Computed values

1. ZrPtSe3Te in P3m1, trigonal, neutral selenium-on-platinum antisite defect, 24-atom simulation cell: rev-vdW-DF2 (remark: doubtful: the average over energy may be far from the value at the Fermi level itself, and can even change the other way) density of states N(E) averaged over approximately E_F ± 0.4 eV 0.259 states/eV per atom
2. Cu2O in Pn-3m: PBE calculated largest gap near E_F 0.519 eV, calculated HOMO-LUMO energy gap ΔE_HL 0.519 eV; vs observed: band gap 2.17 eV (0 K, direct)